DFT results

When TiHfSr$_4$O$_8$ [Cmmm] is calculated with PBEsol, the alloy formation enthalpy from the I4/mmm parent compounds Sr$_2$TiO$_4$ and Sr$_2$HfO$_4$ is 4.738 meV/atom.